DFT results

r2SCAN with half a core hole gives an O atom (neighbours In at 1.97 Å (which has 4 O), Zn at 2.01 Å (4 O), In at 2.07 Å (5 O)) in InGaZnO4 in a low-density amorphous state at 5.24 g/cm³ (defect-free, melt-quenched sample 7, broadened by 1 eV, energy scale aligned to the experimental peak of ZnO) (remark: not checked against measurements; a learned potential made the glass) a peak cross-section of the O K-edge absorption (1st of 3 peaks) of 0.76 Mb, a peak cross-section of the O K-edge absorption (2nd of 3 peaks) of 0.85 Mb and a peak cross-section of the O K-edge absorption (3rd of 3 peaks) of 0.52 Mb.